Simulation summary

| Crystal | System | Method | Remark | ΔE_B(O 1s, initial state) with respect to the pristine-film O average [eV] | ΔE_B(O 1s, initial state) with respect to the same site in the defect-free cell [eV] |
|---|---|---|---|---|---|
| low-density amorphous InGaZnO₄ (4.75 g/cm³) | O atom (bonded to 3 In; 3.39 Å from the defect) at an O vacancy (charge 0; the missing O was bonded to 3 In; nearest metals In at 1.8 Å, In at 1.9 Å, In at 2.3 Å, Ga at 3.2 Å and Zn at 3.6 Å) | r2SCAN | not checked against measurements; a learned potential made the glass; with the core hole its sign may differ | 0.01 | 0.14 |
| amorphous phase of In-Ga-Zn-O with 4:2:3 cation stoichiometry | O atom (bonded to 3 In and 1 Zn; 3.45 Å from the defect) at an O vacancy (charge +2; the missing O was bonded to 3 In and 1 Ga; nearest metals In at 2.0 Å, In at 2.4 Å, In at 2.7 Å, Ga at 2.9 Å and In at 3.2 Å) | r2SCAN | not checked against measurements; a learned potential made the glass; without the cell's charged background, about 0.2 eV higher per unit of positive charge; with the core hole its sign may differ | -0.25 | 0.08 |
| amorphous phase of In-Ga-Zn-O with 2:1:1 cation stoichiometry | O atom (bonded to 2 In and 1 Ga; 3.69 Å from the defect) at an O vacancy holding one H (charge +1; as H on metal; the missing O was bonded to 1 Ga and 2 Zn; nearest metals Ga at 1.9 Å, Zn at 2.0 Å, Zn at 2.8 Å, Zn at 3.0 Å and Zn at 3.3 Å) | r2SCAN | not checked against measurements; a learned potential made the glass; without the cell's charged background, about 0.2 eV higher per unit of positive charge; with the core hole its sign may differ | -0.05 | -0.02 |
| amorphous In-Ga-O with In:Ga = 2:1 | O atom (bonded to 2 In and 1 Ga; 3.93 Å from the defect) at interstitial H (charge +1; as a hydroxyl; nearest metals In at 2.6 Å, In at 2.6 Å, In at 2.9 Å, In at 3.2 Å and Ga at 3.4 Å) | r2SCAN | not checked against measurements; a learned potential made the glass; without the cell's charged background, about 0.2 eV higher per unit of positive charge; with the core hole its sign may differ | -0.51 | 0.12 |